Computed values

GGA-PBEsol predicts that ordered Sn₀.₅Si₀.₅O₂ [No. 65] has a volume of 10.0 Å³/atom. DFT-LDA predicts that WMo₂TaO₈ (tungsten molybdenum tantalum oxide) [No. 10] (remark: doubtful: it includes the strain energy of another functional's geometry) has a formation energy of -2.50 eV/atom. PBE0 gives WCl₃Br [No. 12] (pressure: 1.5 GPa) a calculated band gap of 1.69 eV. r²SCAN gives Eu₂H₃Cl [No. 164] a volume of 15.6 Å³/atom. r²SCAN gives the Ti-Co-Ag-Ir compound Ti₂Co₄AgIr [No. 123] a density of states within about 0.2 eV of the Fermi level of 0.896 states/eV per atom. rVV10 predicts that RhTeBr [No. 160] has a lattice constant a of 3.811 Å, a lattice constant c of 18.64 Å, a density of 6.595 g/cm³ and a mean distance to the nearest neighbour of 2.651 Å. r2SCAN+rVV10 predicts that PtPd₂Se₆ (platinum palladium selenide) [No. 12] has a lattice constant a of 11.86 Å, a lattice constant b of 3.747 Å, a lattice constant c of 8.166 Å, a density of 8.088 g/cm³, a mean distance to the nearest neighbour of 2.515 Å and a β of the conventional cell of 93.99 °. TASK gives CdAlNO [No. 26] (at the lattice parameters of ZnAlNO) (remark: doubtful) a hole mass (harmonic mean over directions) of 0.974 m_e. r²SCAN gives YAlCO [No. 166] (-0.8% uniaxial deformation along [112̄0]) a volume of 13.3 Å³/atom. rVV10 gives C₄H₂N₁₀O₇ [No. 7] (pressure: 3 GPa) a longest distance from C to its first shell of neighbours of 1.444 Å and a change in volume of -10.61 %. r²SCAN gives BiF₃ (bismuth fluoride) [No. 194] (pressure: 7.5 GPa) a median energy of the optical transitions of 8.623 eV. MACE-MPA-0 (machine-learned potential) predicts that In4NP2Sb [P3m1] (P3m1 order with 20% unlike pairs) has a volume of 25.9 Å³/atom. MGGAC predicts that Ni8AgAu [P2/m] has a density of states within about 0.2 eV of the Fermi level of 0.610 states/eV per atom, a spin polarisation near the Fermi level of -50.93 % and a largest spin moment on one atom of 0.807 μB. MACE-MPA-0 (machine-learned potential) predicts that ilmenite CdTiO₃ has an energy relative to the Pna21 structure of -41.21 meV/atom. r²SCAN predicts that Cu10AlIn [P-62m] (+1% biaxial strain in the (0001) plane) has a strain normal to the (0001) plane of -0.695 %. PET-OMat-S (machine-learned potential) gives Sn₂Re₂Se₅Te₃ [No. 156] (remark: doubtful: it includes the strain energy of another functional's geometry) a formation energy of 0.03 eV/atom. AM05 gives the Hf-Nb-In compound HfNb₂In [No. 123] a volume of 19.1 Å³/atom. DD-RSH-CAM predicts that ZnSe (zinc selenide) [No. 136] (+1.5% (100) biaxial strain, out-of-plane dimension fixed) has a calculated smallest direct gap of 2.737 eV. Measurements on unstrained ZnSe (sphalerite, F-43m) find a band gap of 2.58 eV (at Γ). PET-OMat-S (machine-learned potential) gives CsLaS₂ (cesium lanthanum sulfide) [No. 166] (+1.6% (112̄0) biaxial strain, out-of-plane dimension fixed) an energy relative to the unstrained cell of 4.358 meV/atom and a mean in-plane stress, positive in tension of 1.258 GPa. HSE gives Mn₆S₄SeTe [No. 8] (+0.5% uniaxial deformation along [001]) (remark: not the ground state) a lattice constant a of 21.48 Å, a lattice constant b of 4.125 Å, a lattice constant c of 7.189 Å, a density of 3.677 g/cm³, a mean distance to the nearest neighbour of 2.491 Å and a shortest distance from Se to its first shell of neighbours of 2.576 Å. EAM (force field) gives the Co-Ni-Cu compound Co₂NiCu₅ [No. 12] a volume of 12.0 Å³/atom. DFT-LDA gives ZnBe2S3 [Cc] a hole mass (harmonic mean over directions) of 0.451 m_e. r²SCAN gives the Hf-Pt-Ni compound HfPtNi₄ [No. 216] (remark: doubtful: it includes the strain energy of another functional's geometry) a formation energy of -0.53 eV/atom. SOGGA gives CoNi₇B₄ (cobalt nickel boride) [No. 38] (-1% uniaxial deformation along [001]) a density of states within about 0.4 eV of the Fermi level of 0.702 states/eV per atom, a spin polarisation near the Fermi level of -7.82 % and a largest spin moment on one atom of 0.552 μB.